Simulation summary

V_O defect in the vicinity of the interface between HfO$_2$/SiO$_2$ and Si$_{0.75}$Ge$_{0.25}$(001) coherently strained to Si, 0.3 Å into the Si0.75Ge0.25 from interface 1, the upper (001) face of Si0.75Ge0.25 against SiO2, total charge 0, reaction: Si-Si + NH3 → Si-NH2 + H-Si by RPBE (remark: one path at one site in one model; not checked against measurements) => energy of the reaction-path starting point relative to the neutral site and NH$_3$ at infinite separation -1.24 eV, saddle-point energy relative to the neutral site and NH$_3$ at infinite separation 2.53 eV, E$_{FS}$ − E(site⁰) − E(NH$_3$, gas) 1.31 eV